{"formula": "B/P co-doped amorphous silica (3 B and 2 P per 14 Si, Si28B6P4O75 supercell)", "case": "reaction P-O + NH3 → P-NH2 + H-O of one molecule with one P-O bond, one representative bond, r = 1.57 Å, attacked atom P (neighbors O ×4), leaving atom O (neighbors P ×1, Si ×1, bond angle 138°)", "xc": "rev-vdW-DF2 on r2SCAN+rVV10 geometries", "remark": "barely checked against measurements; the glass is a bond-switching model; other bonds change too; probably about 0.2 eV too low, to judge by coupled cluster on molecules; the highest of 2 saddles; the H passes by way of another atom; includes the molecule's move from another atom, where it may react more easily; a higher saddle may lie on the way", "energy barrier relative to the most stable pre-reaction complex at the bond [eV]": 1.66}
{"formula": "densified amorphous SiO2", "case": "reaction Si-O + H2O → Si-OH + H-O of one molecule with one Si-O bond, at one 1.61 Å bond picked as typical, with the attacked Si bonded to 4 O, and the leaving O to 2 Si at an angle of 143° to the bond", "xc": "PBE0-D3(BJ) on r2SCAN+rVV10 geometries", "remark": "barely checked against measurements; the glass is a bond-switching model; other bonds change too; probably about 0.2 eV too low, to judge by coupled cluster on molecules; includes the molecule's move from another atom, where it may react more easily", "energy barrier relative to the most stable pre-reaction complex at the bond [eV]": 1.26}
{"formula": "otherwise H-terminated Si(111)", "case": "reaction SiH3Cl(g) → SiH3* + Cl* (dissociative adsorption) at two neighbouring top atoms (bare Si and bare Si), surface cell area 1.15 nm²", "xc": "HSE06-D3(BJ)//r2SCAN+rVV10", "remark": "r2SCAN+rVV10 missed its lab check on barriers", "energy barrier measured from the adsorbed state [eV]": 0.15, "TS energy vs. separated reactants [eV]": -0.26, "backward reaction barrier [eV]": 2.51, "maximum uphill energy along the reaction pathway, from any state to any later one [eV]": 0.15}
{"formula": "bare tungsten(110)", "case": "reaction MoCl5 → MoCl4* + Cl* at a full inhibitor layer of 1-hexyne (bound by BuCCH → C6H9* + ½ H2; 5.4 per nm²), less one molecule per cell,, 1.48 nm² surface unit cell", "xc": "rev-vdW-DF2//r2SCAN+rVV10", "remark": "not checked against measurements; an unconfirmed saddle; other bonds change too; the adsorbed precursor is ionized, so this holds only at about one per cell; the inhibitors move aside, over an unknown barrier; the top may be a constrained point on the way into the layer", "reaction barrier from the adsorbed state [eV]": 0.18}